First-principles data

Formula	Symmetry	System	Method	Remark	Result	measured
ZnMnTe2	P-4m2	-	r²SCAN+rVV10	-	ΔE_hull 21 meV/atom; cohesive energy per atom 3.07 eV per atom; mass per unit volume 5.30 g/cc; energy of formation including the spin-orbit interaction -0.520 eV per atom	-
AuS	C2/m	free holes	HSE06 + spin-orbit coupling	-	Seebeck coefficient α for a doping density of 1e+18/cm³ at 600 K 612 μV K⁻¹; Seebeck coefficient α for a doping density of 1e+19/cm³ at 600 K 415 μV K⁻¹; Seebeck coefficient α for a doping density of 1e+20/cm³ at 600 K 231 μV K⁻¹; Seebeck coefficient α for a doping density of 1e+21/cm³ at 600 K 93 μV K⁻¹	-
BiF5	C2/c	-	HSE06 hybrid DFT	-	clamped-ion dielectric permittivity ε(∞) 2.44; index of refraction 1.56; refractive index anisotropy (Δn) 0.029; sub-bandgap reflectance 0.048; electronic polarizability αe 6.59 Å³ per formula unit	-
ZrGe2	Cmcm	at a temperature of 600 K	r2SCAN meta-GGA	-	median group velocity of heat-carrying phonons along the direction of highest thermal conductivity 1.9 km/s; median lifetime of the phonons responsible for heat conduction along the easiest heat-flow direction 4.3 ps	-
AlNbO4	Pbcn	holes	HSE06 + spin-orbit coupling	-	Seebeck coefficient α for a doping density of 1e+18/cm³ at 600 K 738 μV K⁻¹; Seebeck coefficient α for a doping density of 1e+19/cm³ at 600 K 540 μV K⁻¹; Seebeck coefficient α for a doping density of 1e+20/cm³ at 600 K 344 μV K⁻¹; Seebeck coefficient α for a doping density of 1e+21/cm³ at 600 K 165 μV K⁻¹	-
InRhF6	C2/m	-	r²SCAN+rVV10	-	mean phonon frequency ⟨ω⟩ for In atoms 174 cm⁻¹; mean phonon frequency ⟨ω⟩ for Rh atoms 261 cm⁻¹; mean phonon frequency ⟨ω⟩ for F atoms 325 cm⁻¹	-
6R-CaSi2	-	-	r2SCAN meta-GGA	-	Ca c-axis RMS displacement at 298 K 0.092 Å; square root of the mean-square displacement (MSD) of Ca along an axis normal to c at 298 K 0.095 Å; Si c-axis RMS displacement at 298 K 0.090 Å; square root of the mean-square displacement (MSD) of Si along an axis normal to c at 298 K 0.082 Å	-
BiSbTe3	P21/m	-	r²SCAN + spin-orbit coupling	The undoped crystal's own electrons and holes change the coefficient by 10 μV/K or more up to 10¹⁸ per cm³ at 300 K, up to 10²⁰ at 600 K and up to 10²⁰ at 900 K, and the second set's often at heavier doping and lower temperature too. Those values, of which some even have their sign reversed, hang on the gap, and on giving electrons and holes the same relaxation time. r2SCAN usually makes a gap too narrow. HSE06 gives these bands a gap of 0.33 eV	electrical conductivity per relaxation time σ/τ of the undoped material in its most conductive direction at 300 K 0.058 ×10¹⁸ per Ω m s; electrical conductivity per relaxation time σ/τ of the undoped material in its most conductive direction at 600 K 1.6 ×10¹⁸ per Ω m s; electrical conductivity per relaxation time σ/τ of the undoped material in its most conductive direction at 900 K 5.3 ×10¹⁸ per Ω m s; undoped electrical conductivity normalised by relaxation time τ (second principal axis, 300 K) 0.053 ×10¹⁸ per Ω m s; undoped electrical conductivity normalised by relaxation time τ (second principal axis, 600 K) 1.2 ×10¹⁸ per Ω m s; undoped electrical conductivity normalised by relaxation time τ (second principal axis, 900 K) 3.9 ×10¹⁸ per Ω m s	-
K2UO4	I4/mmm	conduction-band electrons	r²SCAN + spin-orbit coupling	The undoped crystal's own electrons and holes change the coefficient by 10 μV/K or more up to 10¹⁸ per cm³ at 900 K, and the second set's often at heavier doping and lower temperature too. Those values hang on the gap, and on giving electrons and holes the same relaxation time. r2SCAN usually makes a gap too narrow. HSE06 gives these bands a gap of 3.20 eV; The electrons are so heavy that they may hop rather than move in bands, which the calculation assumes	Seebeck coefficient α for a doping density of 1e+18/cm³ at 600 K -802 μV K⁻¹; Seebeck coefficient α for a doping density of 1e+19/cm³ at 600 K -603 μV K⁻¹; Seebeck coefficient α for a doping density of 1e+20/cm³ at 600 K -406 μV K⁻¹; Seebeck coefficient α for a doping density of 1e+21/cm³ at 600 K -213 μV K⁻¹	-
chalcopyrite CuAlTe2	-	-	r²SCAN+rVV10	-	linear thermal expansion coefficient αa at 300 K 8.6 ×10⁻⁶ K⁻¹; axial thermal expansivity (1/b)(db/dT) at 300 K 8.6 ×10⁻⁶ K⁻¹; axial thermal expansivity αc at 300 K 6.9 ×10⁻⁶ K⁻¹	linear thermal expansion coefficient 9.13 10⁻⁶/K (chalcopyrite, powder, 298 K, average over directions, (2a+c)/3, X-ray diffraction), linear thermal expansion coefficient 5.67 10⁻⁶/K (chalcopyrite, powder, along c, 298 K, X-ray diffraction)
keatite (SiO2)	P43212	holes	HSE06 + spin-orbit coupling	The holes are so heavy that they may hop rather than move in bands, which the calculation assumes	Seebeck coefficient α for a doping density of 1e+18/cm³ at 900 K 854 μV K⁻¹; Seebeck coefficient α for a doping density of 1e+19/cm³ at 900 K 655 μV K⁻¹; Seebeck coefficient α for a doping density of 1e+20/cm³ at 900 K 457 μV K⁻¹; Seebeck coefficient α for a doping density of 1e+21/cm³ at 900 K 260 μV K⁻¹	-
PbICl	Pnma	3d core orbital of iodine, reference: PbI2, in space group 164	r2SCAN meta-GGA	-	BE relative to the VBM 617.10 eV; shift in binding energy -0.60 eV; initial-state contribution to the binding energy shift -0.56 eV; final-state part of the XPS binding energy shift -0.04 eV	-
Pb2PdBr6	P21/c	at a temperature of 300 K	r²SCAN+rVV10	-	frequency below which phonons contribute 50% of κL 19 cm⁻¹; frequency below which phonons contribute 90% of κL 58 cm⁻¹	-
YMg2Cu9	P63/mmc	-	r2SCAN meta-GGA	-	average second-order on-site IFC of Y atoms 91 N/m; average second-order on-site IFC of Mg atoms 64 N/m; average second-order on-site IFC of Cu atoms 110 N/m	-
Na2MnGe2Se6	I4/mcm	-	r²SCAN+rVV10	without LO-TO splitting	highest phonon wavenumber at q = 0 (without LO–TO splitting) 313 cm⁻¹	-
La2MgO2Se2	P-4m2	-	r2SCAN meta-GGA	signs depend on the cell's orientation	EO coefficient r51 -0.11 pm/V; EO coefficient r13 0.06 pm/V	-